According to PBEsol, monoclinic BiSb3O8 (space group C2, No. 5) (under biaxial strain of +1% in the (001) plane) has a V/N of 13.0 A^3/atom.